{"formula": "lithium holmium thulium sulfide (Li4HoTm3S8)", "sg": "R-3m", "xc": "r²SCAN", "volume [Å³ per atom]": 19.8}
{"formula": "Pb3Mg3(TeO6)(PO4)2", "sg": "P321", "xc": "r²SCAN", "hole mass (in the ab plane) [m_e]": 2.5, "hole mass (along c) [m_e]": 4.0}
{"formula": "BaAu2GaAl", "sg": "I-4m2", "xc": "r²SCAN", "unscreened plasma energy of free electrons [eV]": 5.21, "least unscreened plasma energy over polarisations [eV]": 3.77, "lowest plasmon [eV]": 9.94, "plasmonic quality −ε1/ε2 at 633 nm": 0.40, "sunlight absorbed by an opaque piece [%]": 37, "daylight through a 10 nm film [%]": 23}
{"formula": "intermetallic VCr3Mn4", "sg": "Pmmm", "xc": "r²SCAN", "unscreened plasma energy of free electrons [eV]": 4.37, "least unscreened plasma energy over polarisations [eV]": 3.89, "lowest plasmon [eV]": 15.22, "sunlight absorbed by an opaque piece [%]": 50, "daylight through a 10 nm film [%]": 29, "width of hyperbolic range [eV]": 0.00}